Simulation summary

formula & space group & theory & net magnetization [μB/atom] & experiment \\
\hline
Pd$_{7}$Se$_{4}$ & P$\bar{4}$3m, cubic & hybrid DFT (HSE06) & 0.08 & - \\
GaCu$_{2}$S$_{3}$ & Imm2, orthorhombic & DFT (r2SCAN) & 0.00 & - \\
PuY$_{3}$Ge$_{3}$ & R3c, rhombohedral & DFT (r2SCAN) & 0.00 & - \\
La$_{4}$CaO$_{6}$ & C2/m, monoclinic & DFT (r2SCAN) & 0.00 & - \\
HfScN & P3m1, trigonal & DFT (r2SCAN) & 0.11 & - \\
NaCl-type radium oxide & - & DFT (r2SCAN) & 0.00 & - \\
Cu4Si4As4SeS3 & Cm & hybrid DFT (HSE06) & 0.00 & - \\
RhFe$_{3}$Mg$_{2}$O$_{8}$ & R$\bar{3}$m, rhombohedral & r²SCAN+U & 0.00 & MgRh0.5Fe1.5O4 (alloy, spinel, Fd-3m): saturation moment per atom = 0.133 μB (polycrystal) \\